First-principles data

Within PBEsol, Mg3ZnS4 [Pm-3m] (-0.75% biaxial strain in the (001) plane) is found to have an E(ε) − E(0) of 1.233 meV atom⁻¹ and a ⟨σ∥⟩ (tension positive) of -1.321 GPa. Within PBE+D3(BJ), the titanium sulfide TiS2 [P-3m1] ((0001)-plane biaxial strain: +3%) is found to have an E(ε) − E(0) of 15.44 meV atom⁻¹ and a ⟨σ∥⟩ (tension positive) of 4.685 GPa. Within GFN1-xTB (tight binding), alpha-Ti [P63/mmc] ((10-10)-plane biaxial strain: -0.8%) is found to have an E(ε) − E(0) of 1.327 meV atom⁻¹ and a ⟨σ∥⟩ (tension positive) of -1.957 GPa. Within rev-vdW-DF2, the calcium tin oxide CaSnO3 [R-3] (uniaxial [0001] strain of +0.5%) is found to have an E(ε) − E(0) of 0.143 meV atom⁻¹ and a uniaxial stress (tension positive) of 0.675 GPa. Within EAM (force field), Zr2Ti2CoPt intermetallic [C2/m] ((100)-plane biaxial strain: -1%) is found to have an E(ε) − E(0) of 1.817 meV atom⁻¹ and a ⟨σ∥⟩ (tension positive) of -1.666 GPa. Within PET-OMAD-S (machine-learned potential), Ge2Si [C2/m] ((010)-plane biaxial strain: +0.5%) is found to have an E(ε) − E(0) of 0.526 meV atom⁻¹ and a ⟨σ∥⟩ (tension positive) of 0.763 GPa. Within EAM (force field), CoAgCu [P3m1] (-1.5% biaxial strain in the (0001) plane) is found to have an E(ε) − E(0) of 4.534 meV atom⁻¹ and a ⟨σ∥⟩ (tension positive) of -3.651 GPa. Within r²SCAN, CdZnSSe [Pmm2] ((100)-plane biaxial strain: +0.75%) is found to have an E(ε) − E(0) of 0.931 meV atom⁻¹ and a ⟨σ∥⟩ (tension positive) of 0.829 GPa. Within GFN1-xTB (tight binding), In4GaAl2P7 [R3m] (-2% uniaxial strain along [0001]) is found to have an E(ε) − E(0) of 2.960 meV atom⁻¹ and a uniaxial stress (tension positive) of -1.962 GPa. Within PET-OMAD-S+D3(BJ) (machine-learned potential), vacancy-ordered double perovskite Cs2SnCl6 ((001)-plane biaxial strain: -1%) is found to have an E(ε) − E(0) of 0.451 meV atom⁻¹ and a ⟨σ∥⟩ (tension positive) of -0.269 GPa. Within PBEsol, MnFe2Pd4Ni5 intermetallic [P4mm] ((110)-plane biaxial strain: -3.6%) (remark: doubtful) is found to have an E(ε) − E(0) of 38.03 meV atom⁻¹. Within MACE-MPA-0 (machine-learned potential), orthorhombic Mo2C ((001)-plane biaxial strain: +1%) is found to have an E(ε) − E(0) of 3.574 meV atom⁻¹ and a ⟨σ∥⟩ (tension positive) of 4.581 GPa. Within PBE, SnGe3Si8 [P3m1] (+2% strain along [0001], no Poisson relaxation) is found to have an E(ε) − E(0) of 4.371 meV atom⁻¹ and a uniaxial stress (tension positive) of 3.142 GPa. zinc-blende CdTe (uniaxial [001] strain of -0.8%) was studied in PW91, where its E(ε) − E(0) equals 0.163 meV atom⁻¹ and its uniaxial stress (tension positive) equals -0.171 GPa. Within MACE-MPA-0 (machine-learned potential), Ni4GeSi3 [Pm] ((001)-plane biaxial strain: -2%) is found to have an E(ε) − E(0) of 7.744 meV atom⁻¹ and a ⟨σ∥⟩ (tension positive) of -5.110 GPa. PtMn [P4/mmm] (+3% uniaxial strain along [001]) was studied in PET-OMat-S (machine-learned potential) (remark: doubtful: it relaxed to a cell whose proportions differ from the given one's by over 8%), where its E(ε) − E(0) equals 4.846 meV atom⁻¹ and its uniaxial stress (tension positive) equals 3.408 GPa.